the reaction cyclo[C(CHCH2)CHCHCHCHCH]* → cyclo[C(CHCH)CHCHCHCHCH]* + H* on Mo(321)
functional: RPBE//rev-vdW-DF2
remark: not checked against measurements
energy of reaction with all species adsorbed separately: -0.16 eV

the reaction C2H6* → C2H5* + H* on Si-terminated MnP-type RhSi(011) (axes b < a < c)
functional: RPBE//rev-vdW-DF2
remark: not checked against measurements
energy of reaction with all species adsorbed separately: -0.16 eV

Ti(0001) with 7.6×10¹⁴ F/cm² on its terrace, etch step *TiF + *F → TiF2(g) (the Ti is an adatom, and takes F from the terrace), cell area 1.19 nm²
functional: RPBE//r2SCAN+rVV10
remark: not checked against measurements; its electronic state is in doubt; r2SCAN+rVV10's magnetism here may be an artefact; the initial surface has a lower form; the open-shell product is less sure
ΔE to the separated products: 3.12 eV

surface reaction CHCHCHCHCH(ads) + O(ads) → CHCHCHCHC(ads) + OH(ads) on Ru(0001)
functional: optB88-vdW//rev-vdW-DF2
remark: not checked against measurements
energy of reaction with all species adsorbed separately: 0.23 eV

dissociation of SiBr4* into SiBr3* and Br* on Si-terminated hexagonal MoSi2(10-11)
functional: RPBE//rev-vdW-DF2
remark: not checked against measurements; the surface itself rearranges
energy of reaction with all species adsorbed separately: -0.34 eV

reaction Al(N(CH3)2)(EtCp)* → Al(N(CH3)2)* + (EtCp)* on Al-terminated RuAl(100)
functional: rev-vdW-DF2
remark: this method puts whole depositions too far uphill
energy of reaction with all species adsorbed separately: 0.14 eV

the reaction cod* + O* → cyclo[CCH2CH2CHCHCH2CH2CH]* + OH* on Ir(111), cod: 1,5-cyclooctadiene
functional: optB88-vdW//rev-vdW-DF2
remark: not checked against measurements
energy of reaction with all species adsorbed separately: -0.10 eV

clean (10-10) facet of GaN, etch step HBr(g) → Br (on 1 Ga) + H (on 1 N) (HBr splitting its H-Br bond, starting over Ga and N), in-plane cell area of 0.99 nm²
functional: HSE06-D3(BJ)//r2SCAN+rVV10
remark: not checked against measurements
energy change on forming the product from the separated reactants: -3.42 eV

reaction Ni(CH2CHCH)* → Ni* + CH2CHCH* on Al/Ni-terminated NiAl(110) precovered with 6.4 Al(CH3) per nm², A = 0.94 nm²
functional: optB88-vdW//rev-vdW-DF2
remark: this method puts whole depositions too far uphill; the layer rearranges into a higher form than its reference, and a lower one may exist; an adsorbed state may be short-lived
energy of reaction with all species adsorbed separately: -0.24 eV

dissociation step Mo(NH)(OH)(ad) → Mo(OH)(ad) + NH(ad) on β-Mo2N(001) with mixed Mo/N termination
functional: optB88-vdW//rev-vdW-DF2
remark: this method puts whole depositions too far uphill
energy of reaction with all species adsorbed separately: 0.74 eV

elementary step SiI2CH2CHCH2* → CH2CHCH2* + SiI2* on NiSi(111) with mixed Ni/Si termination
functional: r2SCAN+rVV10//rev-vdW-DF2
remark: not checked against measurements; the surface itself rearranges; a bond is so stretched that an adsorbate may be little more than its pieces
energy of reaction with all species adsorbed separately: -0.71 eV

Si(111) terminated with one H per outermost Si atom, etch step (*Si)SiHF2 → *SiH + SiF2(g) (SiF2 leaving), cell area 1.15 nm²
functional: r2SCAN+rVV10
remark: this method missed its lab check on desorption
ΔE to the separated products: 1.85 eV
desorption energy of the gaseous reaction product: 0.29 eV

surface reaction Al(CH3CH(CH2)CH3)(acac)(ads) → Al(CH3CH(CH2)CH3)(ads) + acac(ads) on CoAl(110) with Al/Co termination, acac: acetylacetonate
functional: optB88-vdW//rev-vdW-DF2
remark: this method puts whole depositions too far uphill; the program warned about an electronic state
energy of reaction with all species adsorbed separately: 0.69 eV

amorphous SiO2 with 4.1×10¹⁴ OH/cm², reaction O-H* + Hf(NMe2)4 → O-Hf(NMe2)3* + HNMe2 (Hf(NMe2)4 = tetrakis(dimethylamido)hafnium) at a full inhibitor layer of (3-aminopropyl)triethoxysilane (bound by APTES + H* → SiC7H18NO2* + C2H6O; 1.4 per nm²), less one molecule per cell,, supercell area of 1.45 nm²
functional: optB88-vdW//r2SCAN+rVV10
remark: not checked against measurements; one patch of a glass that a learned potential made; the slab has a lower form
reaction energy to the adsorbed products, relative to the separated reactants: -2.46 eV
reaction energy between isolated reactants and isolated products: -1.99 eV

surface reaction CH3CH(ads) + O(ads) → CH3C(ads) + OH(ads) on Co(0001)
functional: RPBE//rev-vdW-DF2
remark: not checked against measurements
energy of reaction with all species adsorbed separately: -0.29 eV

elementary step Al(C2H5)2Br* → Al(C2H5)Br* + C2H5* on Al3Sc(111) with mixed Al/Sc termination
functional: optB88-vdW//rev-vdW-DF2
remark: this method puts whole depositions too far uphill
energy of reaction with all species adsorbed separately: -0.01 eV

amorphous Al2O3 with 7.2×10¹⁴ OH/cm², reaction OH* + nPrCOOH → C4H7O2* + H2O (nPrCOOH = butanoic acid), supercell area of 1.11 nm²
functional: ωB97M-V//r2SCAN+rVV10
remark: not checked against measurements; one patch of a glass that a learned potential made; the slab has a lower form
reaction energy to the adsorbed products, relative to the separated reactants: -1.07 eV
reaction energy from the separated reactants to the separated products, with the surface annealed: -1.03 eV

loss of one Cl atom from adsorbed SiHCl2 to the surface, forming SiHCl* and Cl*, on Si-terminated TiSi2 (C54) (111)
functional: RPBE//rev-vdW-DF2
remark: not checked against measurements
energy of reaction with all species adsorbed separately: -0.09 eV

amorphous HfO2 with 6.7×10¹⁴ OH/cm², reaction C4H4N* + H2O → pyrrole + OH* at a full inhibitor layer of pyrrole (bound by pyrrole + OH* → C4H4N* + H2O; 3.3 per nm²), supercell area of 1.19 nm²
functional: HSE06-D3(BJ)//r2SCAN+rVV10
remark: r2SCAN+rVV10 missed its lab check on layers' densities and losses; one patch of a glass that a learned potential made
reaction energy to the adsorbed products, relative to the separated reactants: -1.25 eV
reaction energy between isolated reactants and isolated products: -0.21 eV
reaction energy for desorption of the gaseous product: 1.04 eV

bare Pt(111), reaction MoCl5 → MoCl4* + Cl* at a full inhibitor layer of aniline (bound by aniline → aniline*; 1.8 per nm²), less one molecule per cell,, 1.67 nm² cell
functional: optB88-vdW//r2SCAN+rVV10
remark: not checked against measurements; its electronic state is in doubt
reaction energy to the adsorbed products, relative to the separated reactants: -3.19 eV

the reaction NH2N* → NH2* + N* on Rh(211)
functional: optB88-vdW//rev-vdW-DF2
remark: not checked against measurements
energy of reaction with all species adsorbed separately: -1.65 eV

H atom transfer from adsorbed CHOH to the Si-terminated Mo3Si(110) surface, leaving HCO*
functional: RPBE//rev-vdW-DF2
remark: not checked against measurements
energy of reaction with all species adsorbed separately: 0.01 eV

SnO2(110) (rutile, P4_2/mnm, clean surface), etch step HBr(g) → Br (on 1 Sn) + H (on 1 O) (HBr splitting its H-Br bond, starting over Sn and O), in-plane cell area of 1.29 nm²
functional: r2SCAN+rVV10
remark: not checked against measurements; sensitive to the slab's thickness
energy change on forming the product from the separated reactants: -2.62 eV

the reaction CF2C(O)CHC(CF3)O* → CF2C(O)CHC(CF2)O* + F* on Cu(111)
functional: optB88-vdW//rev-vdW-DF2
remark: not checked against measurements
energy of reaction with all species adsorbed separately: 0.25 eV